Calculated properties

formula & symmetry & case & functional & remark & calculated bandgap [eV] & experimental value \\
\hline
rhombohedral Ge$_2$Si$_3$ & R3m & biaxial ε$_∥$ = +2%, (0001) plane & DFT (LDA) & - & 0.32 & - \\
trigonal Sc$_2$Ge$_2$Te$_5$ & P$\bar{3}$m1 & - & GW (G0W0 from PBE) & - & 1.13 & - \\
Mn2OS & P21/m & - & DFT-PBEsol & - & 0.00 & - \\
2H-PbI$_2$ & P$\bar{3}$m1 & biaxial ε$_∥$ = -0.75%, (0001) plane & PBE+D3(BJ) & - & 2.19 & unstrained PbI2 (P-3m1): band gap 2.6 eV (300 K) \\
h-BN & P63/mmc & -2% biaxial strain in the (0001) plane & HSE06@PBE & - & 4.97 & unstrained BN (hexagonal (h-BN), P63/mmc): band gap 5.8 eV (reflection) \\
HgSiN2 & P3m1 & at 10 GPa & DFT-PBEsol & - & 0.00 & - \\
rock-salt AgF & Fm-3m & +2.25% biaxial strain in the (001) plane & WC & - & 0.00 & unstrained AgF (Fm-3m): band gap 2.8 eV \\
monoclinic Li$_2$Nb$_4$O$_{11}$ & C2/m & at 6 gigapascals & hybrid DFT (HSE06) & - & 4.08 & - \\
SrCaF4 & R-3m & +1.5% biaxial strain in the (0001) plane & DFT-PBE & - & 6.68 & - \\
kieserite-type H₂CoSeO₅ & - & - & RPBE+U & - & 2.54 & - \\
Sr2HfSnO6 & P4/m & +1.6% uniaxial strain along [100] & DFT-PBE & - & 3.22 & - \\
cubic Sr$_2$CoWS$_6$ & Fm$\bar{3}$m & at 4 gigapascals & DFT-PBE & - & 0.00 & - \\
cubic SnSi$_3$C$_4$ & P$\bar{4}$3m & ε_[111] = -3.6%, uniaxial & GW (G0W0 from PBE) & - & 2.24 & - \\
hcp Au & P6$_3$/mmc & (11$\bar{2}$0) plane strained biaxially by +1%, remaining dimensions unchanged & DFT (LDA) & - & 0.00 & unstrained Au (phase not stated): band gap 0 eV (a metal, no gap) \\
ZrSiO4 & Cmmm & - & DFT (r2SCAN) & - & 1.97 & ZrSiO4 (body-centred tetragonal, I41/amd): band gap 6.5 eV (approximate experimental value) \\
tetragonal Sr$_2$ZrSnO$_6$ & P4/mmm & - & AM05 & - & 3.33 & - \\
orthorhombic ZrNb$_2$N$_3$ & Immm & biaxial ε$_∥$ = -2%, (001) plane & DFT (LDA) & - & 0.00 & - \\
ZrGeO4 & Cmmm & - & HSE06@PBE & - & 3.23 & - \\
monoclinic Ta$_3$NiSi$_4$ & Pm & - & SCAN & - & 0.00 & - \\
monoclinic Sn$_8$S$_3$Se$_3$Te$_2$ & Pm & ε_[100] = -1.5%, uniaxial & rev-vdW-DF2 & doubtful: the k-points may have missed a band edge, or a crossing of bands & 0.39 & - \\
monoclinic NbV$_3$O$_8$ & Cm & - & DFT (r2SCAN) & - & 0.00 & - \\
Ge2SiN4 & Cc & at 16 GPa & DFT-PBEsol & - & 3.28 & - \\
cubic CaTiO$_3$ & Pm$\bar{3}$m & lattice parameters set to CaZrO$_3$ values & GW (G0W0 from LDA) & - & 2.77 & unstrained CaTiO3 (Pnma): band gap 3.5 eV (powder) \\
trigonal PtAs$_2$ & P$\bar{3}$m1 & input structure in space group P31m & hybrid DFT (HSE06) & - & 0.00 & PtAs2 (Pa-3): band gap 0.5 eV (ceramic, thermal gap, approximate, resistivity vs temperature) \\
In3AlSb4 & Pmm2 & - & PBE0 & - & 1.46 & - \\
kotulskite (PdTe) & P63/mmc & - & DFT-PBE & - & 0.00 & band gap 0 eV (NiAs type, a metal, no gap) \\
Ti3IrSi4 & Pm & -0.75% uniaxial strain along [100] & DFT (r2SCAN) & - & 0.00 & - \\
monoclinic Hf$_3$S$_4$Se$_2$ & Cm & - & HSE06@PBE & - & 1.47 & - \\
cubic ZnTeO$_4$ & F$\bar{4}$3m & - & GW (G0W0 from PBE) & - & 3.90 & - \\
rhombohedral TiZrCN & R3m & - & revTPSS & - & 0.00 & - \\
InAuS3 & C2/c & -2.4% biaxial strain in the (100) plane & HSE06@PBE & - & 1.32 & - \\
trigonal GeSi$_7$C$_7$Sn & P3m1 & ε_[0001] = +0.5%, uniaxial & GFN1-xTB (tight binding) & - & 0.00 & - \\